Computed values

We ran DFT (PBEsol) on antipolar orthorhombic (Pbca) HfO2 with Sr on 3.12% of the cation sites and compensating vacancies on 1.56% of the O sites (clamped to the polar phase's (001) plane at -3% biaxial strain, in its own lowest orientation, one quasi-random Hf31SrO63 cell) (remark: not checked against measurements) and found that its minimum pseudocubic lattice parameter is 4.872 Å, its bpc (apc ≤ bpc ≤ cpc) is 5.083 Å and its length of the longest pseudocubic cell edge is 5.280 Å. We ran r²SCAN+rVV10 on HfO2 in the monoclinic P21/c phase (in-plane lattice fixed to the polar phase's (011) plane at -1% biaxial strain, most stable orientation of this phase) (remark: not checked against measurements) and found that its minimum pseudocubic lattice parameter is 5.097 Å, its bpc (apc ≤ bpc ≤ cpc) is 5.179 Å and its length of the longest pseudocubic cell edge is 5.375 Å. When monoclinic (P21/c) HfO2 with Y on 12.5% of the cation sites and compensating vacancies on 3.12% of the O sites (clamped to the polar phase's (001) plane at 0% biaxial strain, in its own lowest orientation, one quasi-random Hf28Y4O62 cell) is calculated with DFT-LDA (remark: not checked against measurements), the minimum pseudocubic lattice parameter is 5.016 Å, the bpc (apc ≤ bpc ≤ cpc) is 5.188 Å and the length of the longest pseudocubic cell edge is 5.251 Å. We ran r2SCAN meta-GGA on orthorhombic Hf0.5Zr0.5O2 (space group Pbca, antipolar) (on a (111) polar-phase template at -2% epitaxial strain, in its own energetically favored orientation, one Hf16Zr16O64 quasirandom configuration) (remark: not checked against measurements) and found that its minimum pseudocubic lattice parameter is 4.996 Å, its bpc (apc ≤ bpc ≤ cpc) is 5.045 Å and its length of the longest pseudocubic cell edge is 5.213 Å. We ran r2SCAN meta-GGA on antipolar orthorhombic Pbca HfO2 with a lutetium cation fraction of 6.25% and a compensating oxygen-vacancy concentration of 1.56% of O sites (0 GPa, Hf30Lu2O63 quasirandom supercell, single configuration) (remark: not checked against measurements) and found that its minimum pseudocubic lattice parameter is 5.018 Å, its bpc (apc ≤ bpc ≤ cpc) is 5.086 Å and its length of the longest pseudocubic cell edge is 5.238 Å. When Hf0.5Zr0.5O2 in the tetragonal P42/nmc structure with Gd replacing 6.25% of the cations, charge-balanced by vacancies on 1.56% of the O sites (on a (111) polar-phase template at +1% epitaxial strain, in its own energetically favored orientation, one Hf15Zr15Gd2O63 quasirandom configuration) is calculated with r2SCAN meta-GGA (remark: not checked against measurements; the tetragonal cell is distorted, and is tetragonal only on average), the minimum pseudocubic lattice parameter is 5.118 Å, the bpc (apc ≤ bpc ≤ cpc) is 5.131 Å and the length of the longest pseudocubic cell edge is 5.234 Å. When monoclinic Hf0.5Zr0.5O2 (P21/c) alloyed with Al and Ta at 3.12% and 3.12% of the metal sites, respectively (0 GPa, Hf15Zr15AlTaO64 quasirandom supercell, single configuration) is calculated with r²SCAN+rVV10 (remark: not checked against measurements), the minimum pseudocubic lattice parameter is 5.096 Å, the bpc (apc ≤ bpc ≤ cpc) is 5.178 Å and the length of the longest pseudocubic cell edge is 5.278 Å. When antipolar orthorhombic (Pbca) ZrO2 with Al on 12.5% of the cation sites and F on 6.25% of the anion sites (stress-free, one quasi-random Zr28Al4O60F4 cell) is calculated with r²SCAN+rVV10 (remark: not checked against measurements), the minimum pseudocubic lattice parameter is 5.023 Å, the bpc (apc ≤ bpc ≤ cpc) is 5.064 Å and the length of the longest pseudocubic cell edge is 5.236 Å. We ran r2SCAN meta-GGA on non-polar orthorhombic (Pbcn) HfO2 with uncompensated vacancies on 3.12% of the O sites (sharing the in-plane lattice of the polar phase's (001) film at 0% biaxial strain, in the orientation where its own energy is lowest, Hf32O62 computational cell) (remark: not checked against measurements) and found that its minimum pseudocubic lattice parameter is 5.028 Å, its bpc (apc ≤ bpc ≤ cpc) is 5.245 Å and its length of the longest pseudocubic cell edge is 5.615 Å. When antipolar orthorhombic (Pbca) ZrO2 with Sr on 3.12% of the cation sites and compensating vacancies on 1.56% of the O sites (clamped to the polar phase's (001) plane at +3% biaxial strain, in its own lowest orientation, one quasi-random Zr31SrO63 cell) is calculated with DFT-LDA (remark: not checked against measurements), the minimum pseudocubic lattice parameter is 4.871 Å, the bpc (apc ≤ bpc ≤ cpc) is 5.172 Å and the length of the longest pseudocubic cell edge is 5.379 Å. We ran DFT (PBEsol) on monoclinic ZrO2 (P21/c) alloyed with Ca and Mo at 3.12% and 3.12% of the metal sites, respectively (0 GPa, Zr30CaMoO64 quasirandom supercell, single configuration) (remark: not checked against measurements) and found that its minimum pseudocubic lattice parameter is 5.130 Å, its bpc (apc ≤ bpc ≤ cpc) is 5.214 Å and its length of the longest pseudocubic cell edge is 5.291 Å. We ran r2SCAN meta-GGA on monoclinic (P21/c) Hf0.5Zr0.5O2 with Si on 6.25% of the cation sites (clamped to the polar phase's (001) plane at +2% biaxial strain, in its own lowest orientation, one quasi-random Hf15Zr15Si2O64 cell) (remark: not checked against measurements) and found that its minimum pseudocubic lattice parameter is 5.118 Å, its bpc (apc ≤ bpc ≤ cpc) is 5.135 Å and its length of the longest pseudocubic cell edge is 5.426 Å. We ran DFT-LDA on antipolar Pbca-ZrO2 with 6.25% of the host cations replaced by titanium (on a (001) polar-phase template at 0% epitaxial strain, in its own energetically favored orientation, one Zr30Ti2O64 quasirandom configuration) (remark: not checked against measurements) and found that its minimum pseudocubic lattice parameter is 4.968 Å, its bpc (apc ≤ bpc ≤ cpc) is 4.995 Å and its length of the longest pseudocubic cell edge is 5.201 Å. We ran DFT (PBEsol) on indium and niobium co-doped o-HfO2 (Pbcn), dopant contents 12.5% In and 12.5% Nb of cation sites (0 GPa, Hf24In4Nb4O64 quasirandom supercell, single configuration) (remark: not checked against measurements) and found that its minimum pseudocubic lattice parameter is 4.890 Å, its bpc (apc ≤ bpc ≤ cpc) is 5.194 Å and its length of the longest pseudocubic cell edge is 5.730 Å. When tetragonal (P42/nmc) ZrO2 with Gd on 6.25% of the cation sites and compensating vacancies on 1.56% of the O sites (clamped to the polar phase's (111) plane at -1% biaxial strain, in its own lowest orientation, one quasi-random Zr30Gd2O63 cell) is calculated with DFT (PBEsol) (remark: not checked against measurements), the minimum pseudocubic lattice parameter is 5.074 Å, the bpc (apc ≤ bpc ≤ cpc) is 5.087 Å and the length of the longest pseudocubic cell edge is 5.170 Å. When antipolar orthorhombic (Pbca) Hf0.5Zr0.5O2 with Ge on 6.25% of the cation sites (clamped to the polar phase's (001) plane at -2% biaxial strain, in its own lowest orientation, one quasi-random Hf15Zr15Ge2O64 cell) is calculated with DFT (PBEsol) (remark: not checked against measurements), the minimum pseudocubic lattice parameter is 4.914 Å, the bpc (apc ≤ bpc ≤ cpc) is 5.094 Å and the length of the longest pseudocubic cell edge is 5.162 Å. When antipolar orthorhombic Hf0.5Zr0.5O2 (space group Pbca) in which gallium substitutes for 3.12% of the cations and fluorine for 1.56% of the anions (0 GPa, Zr16Hf15GaO63F quasirandom supercell, single configuration) is calculated with DFT (PBEsol) (remark: not checked against measurements), the minimum pseudocubic lattice parameter is 5.003 Å, the bpc (apc ≤ bpc ≤ cpc) is 5.055 Å and the length of the longest pseudocubic cell edge is 5.229 Å. When 12.5 cat% Ge-doped t-ZrO2 (P42/nmc) with dopants filling, one after another, neighboring cation layers normal to the polar-phase a axis (σ = 0, Zr28Ge4O64 supercell) is calculated with HSE06 hybrid DFT (remark: not checked against measurements; the tetragonal cell is distorted, and is tetragonal only on average), the minimum pseudocubic lattice parameter is 5.068 Å, the bpc (apc ≤ bpc ≤ cpc) is 5.075 Å and the length of the longest pseudocubic cell edge is 5.176 Å. We ran DFT-LDA on Ge-alloyed polar Pca2₁ ZrO2 with Ge on 6.25% of cation sites (on a (001) polar-phase template at 0% epitaxial strain, in its own energetically favored orientation, one Zr30Ge2O64 quasirandom configuration) (remark: not checked against measurements) and found that its minimum pseudocubic lattice parameter is 4.998 Å, its bpc (apc ≤ bpc ≤ cpc) is 5.019 Å and its length of the longest pseudocubic cell edge is 5.228 Å. We ran DFT-LDA on antipolar Pbca-HfO2 with 25% of the host cations replaced by tin (0 GPa, Hf24Sn8O64 quasirandom supercell, single configuration) (remark: not checked against measurements) and found that its minimum pseudocubic lattice parameter is 4.955 Å, its bpc (apc ≤ bpc ≤ cpc) is 5.009 Å and its length of the longest pseudocubic cell edge is 5.172 Å. We ran DFT-LDA on antipolar Pbca-Hf0.5Zr0.5O2 with 6.25% of the host cations replaced by titanium (on a (111) polar-phase template at 0% epitaxial strain, in its own energetically favored orientation, one Hf15Zr15Ti2O64 quasirandom configuration) (remark: not checked against measurements) and found that its minimum pseudocubic lattice parameter is 4.957 Å, its bpc (apc ≤ bpc ≤ cpc) is 5.002 Å and its length of the longest pseudocubic cell edge is 5.182 Å. When polar orthorhombic (Pca21) ZrO2 with Al on 6.25% of the cation sites and compensating vacancies on 1.56% of the O sites (clamped to the polar phase's (001) plane at +1% biaxial strain, in its own lowest orientation, one quasi-random Zr30Al2O63 cell) is calculated with r²SCAN+rVV10 (remark: not checked against measurements), the minimum pseudocubic lattice parameter is 5.019 Å, the bpc (apc ≤ bpc ≤ cpc) is 5.094 Å and the length of the longest pseudocubic cell edge is 5.309 Å. We ran r²SCAN+rVV10 on antipolar orthorhombic (Pbca) ZrO2 with Ca on 3.12% of the cation sites and compensating vacancies on 1.56% of the O sites (clamped to the polar phase's (111) plane at +1% biaxial strain, in its own lowest orientation, one quasi-random Zr31CaO63 cell) (remark: not checked against measurements) and found that its minimum pseudocubic lattice parameter is 5.071 Å, its bpc (apc ≤ bpc ≤ cpc) is 5.122 Å and its length of the longest pseudocubic cell edge is 5.293 Å. When tetragonal (P42/nmc) ZrO2 with Gd on 12.5% of the cation sites and compensating vacancies on 3.12% of the O sites (stress-free, one quasi-random Zr28Gd4O62 cell) is calculated with DFT (PBEsol) (remark: not checked against measurements), the minimum pseudocubic lattice parameter is 5.124 Å, the bpc (apc ≤ bpc ≤ cpc) is 5.125 Å and the length of the longest pseudocubic cell edge is 5.150 Å. When antipolar orthorhombic (Pbca) HfO2 with Bi on 6.25% of the cation sites and compensating vacancies on 1.56% of the O sites (stress-free, one quasi-random Hf30Bi2O63 cell) is calculated with DFT (PBEsol) (remark: not checked against measurements), the minimum pseudocubic lattice parameter is 5.007 Å, the bpc (apc ≤ bpc ≤ cpc) is 5.082 Å and the length of the longest pseudocubic cell edge is 5.247 Å. We ran DFT-LDA on the P21/c monoclinic phase of HfO2 with Si dopants occupying 6.25% of cation sites (on a (001) polar-phase template at +3% epitaxial strain, in its own energetically favored orientation, one Hf30Si2O64 quasirandom configuration) (remark: not checked against measurements) and found that its minimum pseudocubic lattice parameter is 5.015 Å, its bpc (apc ≤ bpc ≤ cpc) is 5.097 Å and its length of the longest pseudocubic cell edge is 5.363 Å. When O-deficient Si-doped monoclinic ZrO2 (P21/c), 6.25% of cations replaced by Si and 1.56% of O sites vacant without charge compensation (0 GPa, Zr30Si2O63 quasirandom supercell, single configuration) is calculated with HSE06 hybrid DFT (remark: not checked against measurements), the minimum pseudocubic lattice parameter is 5.130 Å, the bpc (apc ≤ bpc ≤ cpc) is 5.172 Å and the length of the longest pseudocubic cell edge is 5.356 Å. When t-Hf0.5Zr0.5O2 (space group P42/nmc) co-doped with 6.25% Al and 6.25% Sc on cation sites plus 3.12% compensating V_O per O site (0 GPa, Hf14Zr14Al2Sc2O62 quasirandom supercell, single configuration) is calculated with DFT (PBEsol) (remark: not checked against measurements; the tetragonal cell is distorted, and is tetragonal only on average), the minimum pseudocubic lattice parameter is 5.055 Å, the bpc (apc ≤ bpc ≤ cpc) is 5.073 Å and the length of the longest pseudocubic cell edge is 5.135 Å. We ran DFT (PBEsol) on monoclinic (P21/c) ZrO2 with Ba on 6.25% of the cation sites and W on 6.25% of the cation sites (stress-free, one quasi-random Zr28Ba2W2O64 cell) (remark: not checked against measurements) and found that its minimum pseudocubic lattice parameter is 5.197 Å, its bpc (apc ≤ bpc ≤ cpc) is 5.207 Å and its length of the longest pseudocubic cell edge is 5.398 Å. We ran r²SCAN+rVV10 on monoclinic (P21/c) ZrO2 with La on 3.12% and Gd on 3.12% of cation sites and compensating vacancies on 1.56% of O sites (0 GPa, Zr30LaGdO63 quasirandom supercell, single configuration) (remark: not checked against measurements) and found that its minimum pseudocubic lattice parameter is 5.149 Å, its bpc (apc ≤ bpc ≤ cpc) is 5.259 Å and its length of the longest pseudocubic cell edge is 5.307 Å. When antipolar orthorhombic (Pbca) HfO2 with Ce on 25% of the cation sites (stress-free, one quasi-random Hf24Ce8O64 cell) is calculated with DFT (PBEsol), the minimum pseudocubic lattice parameter is 5.121 Å, the bpc (apc ≤ bpc ≤ cpc) is 5.153 Å and the length of the longest pseudocubic cell edge is 5.287 Å. We ran r2SCAN meta-GGA on vacancy-compensated N-doped HfO2 (monoclinic, P21/c) with 3.12% N on anion sites and 1.56% vacancies on O sites (σ = 0, Hf32O61N2 supercell) (remark: not checked against measurements) and found that its minimum pseudocubic lattice parameter is 5.123 Å, its bpc (apc ≤ bpc ≤ cpc) is 5.179 Å and its length of the longest pseudocubic cell edge is 5.298 Å.